Simulation summary

At the HSE06 on r²SCAN geometries level, a Ga atom (bonded to 4 O at 1.82 to 1.89 Å) (the higher in coupling of 2 such) in amorphous phase of In-Ga-Zn-O with 2:2:1 cation stoichiometry (sample 1, generated by quenching, no defect introduced) (remark: such values missed their lab check; a learned potential made the glass) shows a C_Q(⁷¹Ga) of 9.5 MHz. According to HSE06 (relaxed in HSE06), one N atom replacing one O atom in a-InGaZnO₄ (O position, pre-defect bond distances (Å): 1.97 (Zn), 2.01 (Ga), 2.11 (In), 2.54 (In)) (remark: a learned potential made the glass; not checked against measurements, and a related check on crystals missed; the RPA puts such levels lower in energy; one site in one model) has a (+/-) level's depth below the conduction band minimum of 0.89 eV. At the r²SCAN with HSE06 band edges level, palladium replacing germanium in GeSi₃ (P-4m2) (ordered alloy, elemental reference states for all atomic chemical potentials) (remark: not checked against measurements) shows an E_form (EF at midgap) of 0.99 eV and a most stable charge state with the Fermi level at midgap of 0.00 e. At the r²SCAN ΔSCF level, an In atom (with a share of the trapped electrons; neighbours O at 2.16, 2.17, 2.21 and 2.25 Å; nearest metal Zn at 2.62 Å; 2.85 Å from the defect) at interstitial H (charge -1; as a hydroxyl; nearest metals Zn at 2.4 Å, Zn at 2.4 Å, Zn at 2.6 Å, In at 2.9 Å and In at 3.0 Å) in amorphous phase of In-Ga-Zn-O with 2:1:2 cation stoichiometry (remark: not checked against measurements; a learned potential made the glass; it may ionize in a larger cell; metals trap two of the electrons, and in HSE06 such forms are almost never as stable as charge +1; includes a lasting rearrangement of the glass; without the cell's charged background, about 0.2 eV higher per unit of positive charge) shows an EB(In 3d) − ⟨EB(In 3d, defect-free film)⟩ of -0.76 eV. At the HSE06 on r²SCAN geometries level, an O atom (bonded to 1 In, 1 Ga and 1 Zn; 3.31 Å from the defect) at an O vacancy (charge 0; the missing O was bonded to 3 In and 1 Zn; nearest metals Zn at 1.8 Å, In at 1.9 Å, In at 2.1 Å, In at 2.2 Å and In at 3.6 Å) in amorphous phase of In-Ga-Zn-O with 2:1:1 cation stoichiometry (remark: such values missed their lab check; a learned potential made the glass; includes a lasting rearrangement of the glass) shows a ¹⁷O C_Q of 4.66 MHz. At the scalar-relativistic ωB97M-V level, a two-atom system of uncharged He and Se in free space (lowest state found, referenced to the free atoms) (remark: not checked against measurements) shows an E_int at R = 2.2 Å of 0.364 eV, an E_int at R = 2.4 Å of 0.177 eV, an E_int at R = 2.6 Å of 0.083 eV and an E_int at R = 2.8 Å of 0.037 eV. At the r²SCAN+rVV10 level, t-ZrO₂:Er (P42/nmc) with 6.25% Er on the cation sublattice and 1.56% charge-compensating V_O on the O sublattice (in-plane cell vectors of the polar phase's (001) plane scaled by +2% biaxial strain, own orientation of lowest energy, one special quasi-random Zr₃₀Er₂O₆₃ cell) (remark: the tetragonal cell is distorted, and is tetragonal only on average) shows a mean Bader charge on Er atoms of 2.24 e, a mean Bader charge on Zr atoms of 2.68 e and a mean Bader charge on O atoms of -1.35 e. At the PBE0-D3(BJ)//ωB97X-D3(BJ) level, the gas-phase dissociative ionization e⁻ + Co(CO)2(NO)(CNMe) → Co(CO)(NO)(CNMe)⁺ + CO + 2 e⁻ (CNMe: methyl isocyanide) (remark: not checked against measurements) shows a 0 K thermochemical limit for the reaction of 8.01 eV. According to CCSD(T)//ωB97X-D3(BJ), the gas-phase reaction e + W(CO)₂(PH₃) → CO⁺ + W(CO)(PH₃) + 2e (remark: not checked against measurements; some of this molecule's thresholds have a large triples correction) has a 0 K thermochemical limit for the reaction of 16.72 eV. According to HSE06 hybrid DFT, a substitutional boron dopant complexed with a substitutional platinum dopant in diamond cubic Si (Fd-3m) (charge 0, spin 1/2, about C3v symmetry, nucleus: Si with 4 Si at 2.35 to 2.38 Å, 7.83 Å from the atom with the most spin, mean of 3 alike) (remark: the isotropic part lacks core polarization) has an isotropic hyperfine interaction with the ²⁹Si nucleus of -4.79 MHz and an anisotropic part b of the silicon-29 hyperfine interaction (where A∥ = a + 2b) of -1.28 MHz. At the r²SCAN+rVV10//rev-vdW-DF2 level, atomic F adsorbed on Ru/Si-terminated CsCl-type RuSi(110) (remark: the same calculation in rev-vdW-DF2 missed its lab check on binding energies) shows a Gibbs free energy change on adsorption (harmonic) at 200 °C and 10 Pa of -3.50 eV, a Gibbs free energy change on adsorption (harmonic) at 300 °C and 10 Pa of -3.29 eV and a Gibbs free energy change on adsorption (harmonic) at 400 °C and 10 Pa of -3.09 eV. According to transition-state theory on HSE06-D3(BJ)//r²SCAN+rVV10, the reaction SiH2Cl* → SiH* + HCl(g) (elimination from an adsorbed fragment; the group's Cl leaves with one of its own H atoms) at the two atoms of one dimer (Ge-SiH2Cl and Ge-H) on Ge(001)-(2×1) with all other surface sites capped by H (surface supercell of 2.56 nm²) (remark: not checked against measurements) has a log10 of the rate constant in s⁻¹ from the start of the path at 300 °C of -11.4, a log10 of the rate constant in s⁻¹ from the start of the path at 400 °C of -7.7 and a log10 of the rate constant in s⁻¹ from the start of the path at 500 °C of -4.9. At the r²SCAN+rVV10 level, the reaction Al-O + HBr → Al-Br + H-O of one molecule with one Al-O bond in Al₂O₃ with an amorphous structure (one bond selected for low ETS, r = 1.77 Å, CN(attacked Al) = 4 O, CN(leaving O) = 3 Al, θ(Al–O–Al) = 91° and 138° relative to the bond) (remark: a learned potential made the glass; other bonds change too; the molecule falls apart with no barrier; the attacked bond doesn't fully break) shows a ZPE(products) − ZPE(free reactant molecule) − ZPE(empty glass) of 0.16 eV. According to DFT (PBEsol), Nb_Hf in the Ti₃AlC(001)/m-HfO₂(001)/Ti₃AlC(001) stack (2.2 Å from the electrode surface plane at interface 1, coordinated by 6 O, 7.5×10¹³ cm⁻²) (remark: one site in one model; not checked against measurements) has a formation energy at the electrode's Fermi level (against bcc Nb and hcp Hf) of 2.41 eV. At the r2SCAN meta-GGA level, an O atom (bonded to 1 In, 2 Ga and 1 Zn; 2.91 Å from the defect) at interstitial H (charge +1; as a hydroxyl; nearest metals Ga at 2.4 Å, Zn at 2.5 Å, In at 2.5 Å, Zn at 2.7 Å and In at 2.7 Å) in amorphous In-Ga-Zn oxide (In:Ga:Zn = 4:2:3) (remark: such values missed their lab check; a learned potential made the glass; the sign means little, as η is near 1) shows a ¹⁷O C_Q of 2.36 MHz and an electric field gradient asymmetry parameter of 0.94. At the r²SCAN+rVV10//rev-vdW-DF2 level, Si₃H₈(ads) → SiH₃SiH₂(ads) + SiH₃(ads) on CoSi₂(111) with Si termination (remark: not checked against measurements; an adsorbed state has a lower form, perhaps behind a barrier; a bond is so stretched that an adsorbate may be little more than its pieces) shows a surface reaction energy ΔE, each adsorbate in its own cell of -2.43 eV.